First-principles data

At the r2SCAN meta-GGA level, trigonal KMgNiO6I [P312] (ε_biax = +3.6% in the (0001) plane) (remark: doubtful) shows a hole mass (harmonic mean over directions) of 4.099 m_e and an energy relative to the unstrained cell of 29.14 meV/atom.